ZrN [Fm-3m], under a constant hydrostatic pressure of 4 GPa, in tension along [100], other stresses relaxed, stress and strain counted from the hydrostatic state
functional: r²SCAN
remark: past the first instability in r2SCAN
minimum acoustic wave modulus ρv_min² (10% strain in tension): 73.8 GPa
minimum acoustic wave modulus ρv_min² (12.5% strain in tension): 12.6 GPa

hexagonal Os [P6₃/mmc], [101̄0] tensile deformation with full transverse and shear relaxation
functional: r²SCAN
minimum acoustic wave modulus ρv_min² (10% strain in tension): 114.4 GPa
minimum acoustic wave modulus ρv_min² (12.5% strain in tension): 78.9 GPa

WSi2 [I4/mmm], C11b structure, in tension along [111], other stresses relaxed
functional: r²SCAN
minimum acoustic wave modulus ρv_min² (10% strain in tension): 108.4 GPa

Al3Sc [Pm-3m], L12 structure, in hydrostatic tension
functional: r²SCAN
remark: past the first instability in r2SCAN
lowest acoustic tensor eigenvalue ρv² at 12% average linear strain: 7.6 GPa